{"compound": "Ti at the bcc Mo Σ5 (310)[001] symmetric tilt GB", "system": "one solute atom per 0.78 nm²", "method": "r2SCAN", "remark": "this method missed its lab check", "ΔE_seg for the most stable segregation site, bulk Mo substitutional reference (negative = attractive) [eV]": 0.11}